First-principles data

formula	symmetry	system	theory	computed energy band gap [eV]	experiment
Zr₂MoAu	No. 123	-	WC	0.00	-
Ir₄Co	No. 87	(110) face, 8.4 Å thin film	HSE12s	0.00	-
FeSbSe	No. 14	-	HISS	1.17	-
Sc₄RhPd₂Ga	No. 166	-	r2SCAN meta-GGA	0.00	-
HfMnIr₂	No. 225	(110) face, 6.7 Å thin film	PBEsol+SOC	0.00	-
KNaTl₂O₂	No. 8	-	SOGGA	0.93	-
TiBiSe₂	No. 187	(112̄0) face, 5.2 Å thin film	r2SCAN meta-GGA	0.00	-
HgS	No. 59	(100) face, 4.2 Å thin film	HSE06 hybrid DFT	2.50	bulk HgS (α (trigonal)): band gap 2.0 eV